Calculated properties

HfTiCu2Ge4 (P4mm), neutral Ti vacancy, 32-atom cell, from the pure elements by DFT (PBEsol) → energy of formation 3.1 eV
Co₅Se₈ (I-4m2, #119), neutral H interstitial, 26-atom simulation cell, Se-rich chemical potentials by r²SCAN+rVV10 → energy of formation 0.0 eV
Ca₂VIr₃ (P6₃/mmc, #194), neutral Ca vacancy, 36-site supercell, all Δμ = 0 relative to the elemental phases by r²SCAN+SOC (remark: doubtful: it includes the strain energy of another functional's geometry) → energy of formation 2.7 eV
Nb₂Rh₃Ni₃ (Pmmm, #47), neutral Ni on the Rh site (site 1 of 3), 32-site supercell, all Δμ = 0 relative to the elemental phases by DFT (r2SCAN) → energy of formation 0.5 eV